Compound & Symmetry & Functional & Mean atomic volume [Å³ per atom] \\
\hline
Bi2Ba5OSe & P4/mmm & HSE06 & 38.0 \\